Simulation summary

According to GGA-PBEsol, MoMnFeGa (space group F-43m, cubic) (remark: without LO-TO splitting) has a highest zone-center phonon frequency of 294 cm-1. At the SCAN+rVV10 level, a neutral Fe(i) center in Ti3FeS6 (space group P-31c, trigonal) (vs. pure elements, 40 atoms/cell) (remark: doubtful: it includes the strain energy of another functional's geometry) shows a formation energy of 0.33 eV.